Calculations on the gas-phase dissociation HfCl2(NH2)2 → HfCl2(NH2) + NH2 with B2GP-PLYP-D3(BJ)//ωB97X-D3(BJ) (remark: not checked against measurements) yield a D_0 of 4.63 eV.
Calculations on the splitting of a free PHF molecule into neutral PF and H fragments with ωB97M-V//ωB97X-D3(BJ) (remark: not checked against measurements) yield a D_0 of 3.11 eV.
With ωB97M-V//ωB97X-D3(BJ), we obtain for the gas-phase dissociation GeH2Me → GeHMe + H (remark: not checked against measurements) a D_0 of 2.30 eV.
With ωB97M-V//ωB97X-D3(BJ), we obtain for the loss of H2O from InCl2(OH2) to give InCl2 in the gas phase (remark: not checked against measurements) a D_0 of 0.64 eV.
Calculations on the gas-phase dissociation SnO(OH)2 → SnO(OH) + OH with ωB97M-V//ωB97X-D3(BJ) (remark: not checked against measurements) yield a D_0 of 2.84 eV.
With PBE0-D3(BJ)//ωB97X-D3(BJ), we obtain for the gas-phase dissociation Ru(Me-amd)2(CO)2 → Ru(Me-amd)(CO)2 + Me-amd (Me-amd: N,N'-dimethylacetamidinato) (remark: not checked against measurements) a D_0 of 2.96 eV.
With PBE0-D3(BJ)//ωB97X-D3(BJ), we obtain for the gas-phase dissociation Mo(iPrCp)H → Mo(iPrCp) + H (remark: not checked against measurements; a ground state's spin is unsure) a D_0 of 3.06 eV.
Calculations on the gas-phase dissociation SiMe(NH2)2 → Si(NH2)2 + CH3 with r2SCAN-D4//ωB97X-D3(BJ) (remark: not checked against measurements) yield a D_0 of 1.71 eV.
With ωB97M-V//ωB97X-D3(BJ), we obtain for the splitting of a free TiFCl molecule into neutral TiF and Cl fragments (remark: not checked against measurements) a D_0 of 4.97 eV.
Calculations on the gas-phase dissociation AlCl(NHMe) → AlCl + NHMe with CCSD(T)//ωB97X-D3(BJ) (remark: not checked against measurements) yield a D_0 of 2.18 eV.
With CCSD(T)//ωB97X-D3(BJ), we obtain for the gas-phase dissociation AlMe(NMe3) → Al(NMe3) + CH3 (remark: not checked against measurements) a D_0 of 2.97 eV.
Calculations on the gas-phase dissociation i-Si4H10 → Si(SiH3)3 + H with ωB97M-V//ωB97X-D3(BJ) (remark: not checked against measurements) yield a D_0 of 3.60 eV.
Calculations on the gas-phase dissociation GeH3(vinyl) → GeH2(vinyl) + H with ωB97M-V//ωB97X-D3(BJ) (remark: not checked against measurements) yield a D_0 of 3.49 eV.
Calculations on the gas-phase dissociation ZrF3(NH2) → ZrF2(NH2) + F with r2SCAN-D4//ωB97X-D3(BJ) (remark: not checked against measurements) yield a D_0 of 6.64 eV.
With r2SCAN-D4//ωB97X-D3(BJ), we obtain for the splitting of a free MoFCl4 molecule into neutral MoCl4 and F fragments (remark: not checked against measurements) a D_0 of 3.58 eV.
Calculations on the gas-phase dissociation CH2NMe2 → MeN=CH2 + CH3 (parent molecule: dimethylaminomethyl radical) with ωB97M-V//ωB97X-D3(BJ) (remark: not checked against measurements) yield a D_0 of 0.88 eV.
With r2SCAN-D4//ωB97X-D3(BJ), we obtain for the gas-phase dissociation GaMeBr → GaMe + Br (remark: not checked against measurements) a D_0 of 2.64 eV.
Calculations on the gas-phase dissociation SOBr → SBr + O with CCSD(T)//ωB97X-D3(BJ) (remark: not checked against measurements) yield a D_0 of 4.57 eV.
Calculations on the gas-phase dissociation AlMe2(NHMe) → AlMe2 + NHMe with PBE0-D3(BJ)//ωB97X-D3(BJ) (remark: not checked against measurements) yield a D_0 of 4.12 eV.
Calculations on the gas-phase dissociation Ta(NtBu)Cl → TaCl + NtBu with ωB97M-V//ωB97X-D3(BJ) (remark: not checked against measurements; includes a large, rough spin-orbit shift; spin-contaminated; a ground state's spin is unsure) yield a D_0 of 5.75 eV.
With PBE0-D3(BJ)//ωB97X-D3(BJ), we obtain for the gas-phase dissociation TiCl2I → TiCl2 + I (remark: not checked against measurements) a D_0 of 3.04 eV.
With B2GP-PLYP-D3(BJ)//ωB97X-D3(BJ), we obtain for the gas-phase dissociation ReO3 → ReO2 + O (remark: not checked against measurements) a D_0 of 6.73 eV.
Calculations on the gas-phase dissociation TeMe → Te + CH3 with PBE0-D3(BJ)//ωB97X-D3(BJ) (remark: not checked against measurements) yield a D_0 of 2.29 eV.
Calculations on the gas-phase dissociation Si(nPr)Cl2 → Si(nPr)Cl + Cl with r2SCAN-D4//ωB97X-D3(BJ) (remark: not checked against measurements) yield a D_0 of 3.72 eV.